scalar-relativistic LDA predicts that a free pair of neutral calcium and zirconium atoms (lowest electronic state found, relative to the separated-atom limit) (remark: not checked against measurements) has an interaction energy at a separation of 0.25 Å of 8535.9 eV, an interaction energy at a separation of 0.3 Å of 5626.2 eV, an interaction energy at a separation of 0.35 Å of 3915.3 eV, an interaction energy at a separation of 0.4 Å of 2704.0 eV, an interaction energy at a separation of 0.45 Å of 1922.8 eV and an interaction energy at a separation of 0.5 Å of 1413.7 eV.
scalar-relativistic PBE0 gives a free pair of neutral barium and lanthanum atoms (lowest electronic state found, relative to the separated-atom limit) (remark: not checked against measurements) an interaction energy at a separation of 1.4 Å of 86.26 eV, an interaction energy at a separation of 1.5 Å of 60.99 eV, an interaction energy at a separation of 1.6 Å of 42.54 eV, an interaction energy at a separation of 1.8 Å of 20.15 eV, an interaction energy at a separation of 2 Å of 8.954 eV and an interaction energy at a separation of 2.2 Å of 3.471 eV.
scalar-relativistic MP2 predicts that an isolated pair of neutral Sr and Os atoms (lowest electronic state found, relative to the separate atoms) (remark: not checked against measurements; lacks spin-orbit coupling, which matters here; less sure, as one determinant describes the pair poorly) has an interaction energy at a separation of 2.2 Å of -0.470 eV.
scalar-relativistic Hartree-Fock predicts that an isolated pair of neutral Ti and In atoms (lowest electronic state found, relative to the separate atoms) (remark: not checked against measurements) has an interaction energy at a separation of 0.25 Å of 11036.5 eV, an interaction energy at a separation of 0.3 Å of 7177.7 eV, an interaction energy at a separation of 0.35 Å of 4833.8 eV, an interaction energy at a separation of 0.4 Å of 3387.3 eV, an interaction energy at a separation of 0.45 Å of 2450.9 eV and an interaction energy at a separation of 0.5 Å of 1825.4 eV.
scalar-relativistic ωB97M-V gives an isolated pair of neutral Nb and Re atoms (lowest electronic state found, relative to the separate atoms) (remark: not checked against measurements) an interaction energy at a separation of 0.35 Å of 10310.4 eV, an interaction energy at a separation of 0.4 Å of 7074.3 eV, an interaction energy at a separation of 0.45 Å of 4952.8 eV, an interaction energy at a separation of 0.5 Å of 3489.3 eV, an interaction energy at a separation of 0.6 Å of 1848.6 eV and an interaction energy at a separation of 0.7 Å of 1056.5 eV.
scalar-relativistic Hartree-Fock predicts that a free pair of neutral chromium and antimony atoms (lowest electronic state found, relative to the separated-atom limit) (remark: not checked against measurements) has an interaction energy at a separation of 0.3 Å of 7873.3 eV, an interaction energy at a separation of 0.35 Å of 5313.4 eV, an interaction energy at a separation of 0.4 Å of 3726.5 eV, an interaction energy at a separation of 0.45 Å of 2704.1 eV, an interaction energy at a separation of 0.5 Å of 1993.3 eV and an interaction energy at a separation of 0.6 Å of 1082.3 eV.
scalar-relativistic ωB97M-V predicts that a free pair of neutral sodium and niobium atoms (lowest electronic state found, relative to the separated-atom limit) (remark: not checked against measurements) has an interaction energy at a separation of 1.8 Å of 3.602 eV, an interaction energy at a separation of 2 Å of 1.678 eV, an interaction energy at a separation of 2.2 Å of 0.373 eV, an interaction energy at a separation of 2.4 Å of -0.365 eV and an interaction energy at a separation of 2.6 Å of -0.754 eV.
scalar-relativistic MP2 gives an isolated pair of neutral Cu and Sb atoms (lowest electronic state found, relative to the separate atoms) (remark: not checked against measurements) an interaction energy at a separation of 1.3 Å of 38.96 eV, an interaction energy at a separation of 1.4 Å of 24.09 eV, an interaction energy at a separation of 1.5 Å of 14.59 eV, an interaction energy at a separation of 1.6 Å of 8.450 eV, an interaction energy at a separation of 1.8 Å of 1.899 eV and an interaction energy at a separation of 2 Å of -0.734 eV.
scalar-relativistic CCSD(T) predicts that a free pair of neutral rubidium and iridium atoms (lowest electronic state found, relative to the separated-atom limit) (remark: not checked against measurements) has an interaction energy at a separation of 0.5 Å of 3330.2 eV, an interaction energy at a separation of 0.6 Å of 1760.8 eV, an interaction energy at a separation of 0.7 Å of 1011.2 eV, an interaction energy at a separation of 0.8 Å of 609.8 eV, an interaction energy at a separation of 0.9 Å of 373.2 eV and an interaction energy at a separation of 1 Å of 230.0 eV.
scalar-relativistic LDA gives a free pair of neutral cobalt and iodine atoms (lowest electronic state found, relative to the separated-atom limit) (remark: not checked against measurements) an interaction energy at a separation of 0.7 Å of 658.9 eV, an interaction energy at a separation of 0.8 Å of 404.1 eV, an interaction energy at a separation of 0.9 Å of 250.2 eV, an interaction energy at a separation of 1 Å of 152.7 eV, an interaction energy at a separation of 1.1 Å of 94.06 eV and an interaction energy at a separation of 1.2 Å of 59.65 eV.
scalar-relativistic CCSD(T) predicts that a free pair of neutral magnesium and tin atoms (lowest electronic state found, relative to the separated-atom limit) (remark: not checked against measurements) has an interaction energy at a separation of 1.2 Å of 45.30 eV, an interaction energy at a separation of 1.3 Å of 31.08 eV, an interaction energy at a separation of 1.4 Å of 21.73 eV, an interaction energy at a separation of 1.5 Å of 15.38 eV, an interaction energy at a separation of 1.6 Å of 10.89 eV and an interaction energy at a separation of 1.8 Å of 5.216 eV.
scalar-relativistic LDA predicts that a free pair of neutral rubidium and lutetium atoms (lowest electronic state found, relative to the separated-atom limit) (remark: not checked against measurements) has an interaction energy at a separation of 0.8 Å of 540.4 eV, an interaction energy at a separation of 0.9 Å of 336.1 eV, an interaction energy at a separation of 1 Å of 214.3 eV, an interaction energy at a separation of 1.1 Å of 140.4 eV, an interaction energy at a separation of 1.2 Å of 92.87 eV and an interaction energy at a separation of 1.3 Å of 62.47 eV.
scalar-relativistic LDA gives a free pair of neutral chlorine and iron atoms (lowest electronic state found, relative to the separated-atom limit) (remark: not checked against measurements) an interaction energy at a separation of 0.5 Å of 854.5 eV, an interaction energy at a separation of 0.6 Å of 493.9 eV, an interaction energy at a separation of 0.7 Å of 278.4 eV, an interaction energy at a separation of 0.8 Å of 155.9 eV, an interaction energy at a separation of 0.9 Å of 91.40 eV and an interaction energy at a separation of 1 Å of 56.36 eV.
scalar-relativistic PBE0 predicts that a free pair of neutral beryllium and cobalt atoms (lowest electronic state found, relative to the separated-atom limit) (remark: not checked against measurements) has an interaction energy at a separation of 1.4 Å of 1.566 eV, an interaction energy at a separation of 1.5 Å of 0.634 eV and an interaction energy at a separation of 1.6 Å of 0.098 eV.
scalar-relativistic r2SCAN predicts that an isolated pair of neutral Cl and Cu atoms (lowest electronic state found, relative to the separate atoms) (remark: not checked against measurements) has an interaction energy at a separation of 1.8 Å of -3.311 eV.
scalar-relativistic MP2 predicts that a free pair of neutral bromine and silver atoms (lowest electronic state found, relative to the separated-atom limit) (remark: not checked against measurements) has an interaction energy at a separation of 1.6 Å of 9.089 eV, an interaction energy at a separation of 1.8 Å of 1.416 eV, an interaction energy at a separation of 2 Å of -1.727 eV and an interaction energy at a separation of 2.2 Å of -2.821 eV.
scalar-relativistic PBE0 gives a free pair of neutral calcium and rhenium atoms (lowest electronic state found, relative to the separated-atom limit) (remark: not checked against measurements) an interaction energy at a separation of 0.7 Å of 633.1 eV, an interaction energy at a separation of 0.8 Å of 373.9 eV and an interaction energy at a separation of 0.9 Å of 225.7 eV.
scalar-relativistic r2SCAN gives an isolated pair of neutral Si and Ru atoms (lowest electronic state found, relative to the separate atoms) (remark: not checked against measurements) an interaction energy at a separation of 0.5 Å of 1157.5 eV, an interaction energy at a separation of 0.6 Å of 659.5 eV, an interaction energy at a separation of 0.7 Å of 400.8 eV, an interaction energy at a separation of 0.8 Å of 251.5 eV, an interaction energy at a separation of 0.9 Å of 157.9 eV and an interaction energy at a separation of 1 Å of 97.36 eV.
scalar-relativistic Hartree-Fock predicts that an isolated pair of neutral Na and Al atoms (lowest electronic state found, relative to the separate atoms) (remark: not checked against measurements) has an interaction energy at a separation of 2.4 Å of 0.443 eV and an interaction energy at a separation of 2.6 Å of 0.077 eV.
scalar-relativistic MP2 gives a free pair of neutral iron and selenium atoms (lowest electronic state found, relative to the separated-atom limit) (remark: not checked against measurements) an interaction energy at a separation of 0.4 Å of 2772.3 eV, an interaction energy at a separation of 0.45 Å of 1937.1 eV, an interaction energy at a separation of 0.5 Å of 1401.0 eV, an interaction energy at a separation of 0.6 Å of 790.9 eV, an interaction energy at a separation of 0.7 Å of 467.6 eV and an interaction energy at a separation of 0.8 Å of 279.6 eV.
scalar-relativistic MP2 predicts that a free pair of neutral titanium and chromium atoms (lowest electronic state found, relative to the separated-atom limit) (remark: not checked against measurements; far from CCSD(T), as second order isn't enough) has an interaction energy at a separation of 1.1 Å of 24.62 eV, an interaction energy at a separation of 1.2 Å of 9.561 eV, an interaction energy at a separation of 1.3 Å of 0.186 eV and an interaction energy at a separation of 1.8 Å of -5.866 eV.
scalar-relativistic MP2 predicts that an isolated pair of neutral Ti and Re atoms (lowest electronic state found, relative to the separate atoms) (remark: not checked against measurements; lacks spin-orbit coupling, which matters here; less sure, as one determinant describes the pair poorly; far from CCSD(T), as second order isn't enough) has an interaction energy at a separation of 1.8 Å of -5.261 eV and an interaction energy at a separation of 2 Å of -4.281 eV.
scalar-relativistic MP2 gives a free pair of neutral hafnium and gold atoms (lowest electronic state found, relative to the separated-atom limit) (remark: not checked against measurements; lacks spin-orbit coupling, which matters here; less sure, as one determinant describes the pair poorly) an interaction energy at a separation of 1.5 Å of 27.31 eV.
scalar-relativistic Hartree-Fock predicts that a free pair of neutral lithium and calcium atoms (lowest electronic state found, relative to the separated-atom limit) (remark: not checked against measurements) has an interaction energy at a separation of 2.2 Å of 1.561 eV, an interaction energy at a separation of 2.4 Å of 1.045 eV, an interaction energy at a separation of 2.6 Å of 0.660 eV, an interaction energy at a separation of 2.8 Å of 0.294 eV and an interaction energy at a separation of 3 Å of 0.072 eV.